dolomite-type BaB2TiO6 (+3% [0001] uniaxial strain, lateral dimensions fixed) was studied in SevenNet-0 (machine-learned potential), where its E_strain equals 2.907 meV per atom and its σ_uniaxial (tensile > 0) equals 2.441 GPa. Within MEAM (force field), the Fe-Co-Ni compound FeCoNi2 (space group Pmm2, orthorhombic) (+2.4% (100) biaxial strain) is found to have an E_strain of 10.69 meV per atom and an average in-plane normal stress (+ tensile, − compressive) of 6.088 GPa. potassium cobalt fluoride (space group P4/mmm, tetragonal) (-3% [100] uniaxial strain, lateral dimensions fixed) was studied in SevenNet-l3i5 (machine-learned potential), where its E_strain equals 4.709 meV per atom and its σ_uniaxial (tensile > 0) equals -3.857 GPa. Within PET-MAD-S 1.6+D3(BJ) (machine-learned potential), lutetium yttrium aluminum oxide (LuYAl2O6) (space group R32, rhombohedral) (+1% (0001) biaxial strain) is found to have an E_strain of 3.100 meV per atom and an average in-plane normal stress (+ tensile, − compressive) of 4.997 GPa. Within DFT-LDA, vacancy-ordered double perovskite Rb2SnBr6 (space group Fm-3m) (+3% biaxial strain in the (110) plane, other dimensions held) is found to have an E_strain of 9.487 meV per atom and an average in-plane normal stress (+ tensile, − compressive) of 1.521 GPa. W3MoO12 (space group P4) (-1% biaxial strain in the (001) plane) was studied in PET-OMAD-S (machine-learned potential), where its E_strain equals 1.259 meV per atom and its average in-plane normal stress (+ tensile, − compressive) equals -1.544 GPa. Within r²SCAN, zinc indium aluminum oxide (Zn2InAlO5) (space group P63/mmc, hexagonal) (+2% (0001) biaxial strain) is found to have an E_strain of 7.789 meV per atom and an average in-plane normal stress (+ tensile, − compressive) of 5.328 GPa. SnGeO4 (space group Cmmm) (+1.5% biaxial strain in the (001) plane) was studied in MACE-MPA-0 (machine-learned potential), where its E_strain equals 4.475 meV per atom and its average in-plane normal stress (+ tensile, − compressive) equals 4.168 GPa. Within PET-OMAD-S (machine-learned potential), indium gallium aluminum nitride (In2Ga3Al3N8) (space group Pm, monoclinic) (-1% (001) biaxial strain) is found to have an E_strain of 2.688 meV per atom and an average in-plane normal stress (+ tensile, − compressive) of -3.676 GPa. Within GGA-PBEsol, cassiterite (tin dioxide) (+1% (110) biaxial strain) is found to have an E_strain of 3.574 meV per atom and an average in-plane normal stress (+ tensile, − compressive) of 4.899 GPa. Within GFN1-xTB (tight binding), ordered Hf0.25Ti0.75O2 (space group P2/m, monoclinic) (+1.2% (001) biaxial strain) is found to have an E_strain of 2.075 meV per atom and an average in-plane normal stress (+ tensile, − compressive) of 2.841 GPa. Within PET-MAD-S 1.6 (machine-learned potential), Cd1 Pb1 Se1 Te1 (space group R3m, rhombohedral) (-0.5% (0001) biaxial strain) is found to have an E_strain of 0.373 meV per atom and an average in-plane normal stress (+ tensile, − compressive) of -0.400 GPa. Within GFN1-xTB (tight binding), ordered Sn0.875Si0.125 (space group P3m1, trigonal) (-0.75% (10-10) biaxial strain) is found to have an E_strain of 0.993 meV per atom and an average in-plane normal stress (+ tensile, − compressive) of -0.639 GPa. Within SevenNet-0 (machine-learned potential), ordered Hf0.5Zr0.5O2 (space group P-4m2, tetragonal) (+2.4% [001] uniaxial strain) is found to have an E_strain of 4.041 meV per atom and a σ_uniaxial (tensile > 0) of 4.519 GPa. rhombohedral molybdenum disulphide (+2% [0001] uniaxial strain, lateral dimensions fixed) was studied in GFN1-xTB (tight binding) (remark: doubtful: it relaxed to a cell whose proportions differ from the given one's by over 8%), where its E_strain equals 1.468 meV per atom and its σ_uniaxial (tensile > 0) equals 1.235 GPa. LuGaAl2O6 (space group R3) (+1.2% biaxial strain in the (10-10) plane) was studied in GGA-PBE, where its E_strain equals 2.687 meV per atom and its average in-plane normal stress (+ tensile, − compressive) equals 3.605 GPa. Within GGA-PBEsol, wurtzite aluminum nitride (space group P63mc, hexagonal) (-0.75% (0001) biaxial strain) is found to have an E_strain of 1.736 meV per atom and an average in-plane normal stress (+ tensile, − compressive) of -3.502 GPa. AuHgPbP2 (space group Cm) (-3.6% uniaxial strain along [001]) was studied in PET-OMat-S (machine-learned potential), where its E_strain equals 3.081 meV per atom and its σ_uniaxial (tensile > 0) equals -1.209 GPa. Within GGA-PBEsol, ordered Ge0.5Si0.5O2 (space group Cmmm, orthorhombic) (+3% [010] uniaxial strain, lateral dimensions fixed) is found to have an E_strain of 11.07 meV per atom and a σ_uniaxial (tensile > 0) of 13.62 GPa. A 2D sheet of Bi1 Sb3 Te6 (ε_biax = +1.5% in plane) was studied in PBE+D3(BJ), where its E_strain equals 3.458 meV per atom and its average in-plane stress σ2D (+ tensile, − compressive) equals 1.114 N/m. Within SevenNet-0 (machine-learned potential), Ti3MoCo2 (space group Fmm2) (+3% uniaxial strain along [100]) is found to have an E_strain of 3.654 meV per atom and a σ_uniaxial (tensile > 0) of 2.742 GPa. ordered Hg0.5Zn0.5Te (space group R3m, rhombohedral) (+2.4% (11-20) biaxial strain) was studied in MACE-MPA-0 (machine-learned potential), where its E_strain equals 8.430 meV per atom and its average in-plane normal stress (+ tensile, − compressive) equals 1.655 GPa. Hg1 Mg3 S2 Se2 (space group P3m1, trigonal) (-2% (11-20) biaxial strain) was studied in MACE-MPA-0 (machine-learned potential), where its E_strain equals 4.572 meV per atom and its average in-plane normal stress (+ tensile, − compressive) equals -1.369 GPa. cobalt nickel silicide (CoNi3Si4) (space group Pmc21, orthorhombic) (+2.4% biaxial strain in (001), no Poisson relaxation) was studied in GFN1-xTB (tight binding) (remark: doubtful: it relaxed to a cell whose proportions differ from the given one's by over 8%), where its E_strain equals 10.72 meV per atom and its average in-plane normal stress (+ tensile, − compressive) equals 4.565 GPa. Within rigid-ion Morse (force field), rutile titanium dioxide (under +1.8% shear between [110] and [001]) is found to have an E_strain of 1.429 meV per atom and a τ_shear of 2.430 GPa. B8 magnesium telluride (+2% (10-10) biaxial strain) was studied in SevenNet-l3i5+D3(BJ) (machine-learned potential), where its E_strain equals 4.931 meV per atom and its average in-plane normal stress (+ tensile, − compressive) equals 1.526 GPa. S1 Se5 (space group P1, triclinic) (-2% [001] uniaxial strain) was studied in rev-vdW-DF2, where its E_strain equals 1.418 meV per atom and its σ_uniaxial (tensile > 0) equals -0.867 GPa. Within PET-OMat-S (machine-learned potential), HfWTi2O8 (space group C222) (+1% biaxial strain in the (001) plane) is found to have an E_strain of 1.400 meV per atom and an average in-plane normal stress (+ tensile, − compressive) of 1.744 GPa. A sheet of Zr2S3Se (-0.8% biaxial strain in its plane) was studied in r²SCAN, where its E_strain equals 1.931 meV per atom and its average in-plane stress σ2D (+ tensile, − compressive) equals -0.989 N/m. Within PBE+D3, silica (space group P6222, hexagonal) (+1% [0001] uniaxial strain, lateral dimensions fixed) is found to have an E_strain of 0.823 meV per atom and a σ_uniaxial (tensile > 0) of 1.906 GPa. luzonite-type In0.25Ga0.75As (+2.4% biaxial strain in (001), no Poisson relaxation) was studied in HSE06+D3(BJ)-ATM (remark: doubtful: it includes the strain energy of another functional's geometry), where its E_strain equals 25.56 meV per atom. Within DFT-LDA, B2 N1 P1 (space group R3m, rhombohedral) (-2.4% (0001) biaxial strain) is found to have an E_strain of 17.35 meV per atom and an average in-plane normal stress (+ tensile, − compressive) of -13.60 GPa.